First-principles data

| Formula | Symmetry | Case | Functional | Calculated VBM–CBM gap [eV] |
|---|---|---|---|---|
| Au6Ag2In | C2/m | - | HSE06 | 0.00 |
| PdSeI2 (010) | P-1, #2 | 12.8 Å thick film | HSE06 | 0.29 |
| MgZr2Ti (110) | P4/mmm, #123 | 8.5 Å thick film | r2SCAN | 0.00 |
| K2Na2HgAs2 (11-20) | R-3m, #166 | 5.3 Å thick film | HISS | 1.50 |
| Nb3W | R-3m | - | LDA | 0.00 |
| InGaS2 | C2/c, #15 | - | HISS | 1.30 |
| SnSi2N4 | P21/m | - | HSE06 | 3.67 |
| Mg2CdTe3 | Cc | - | HISS | 3.02 |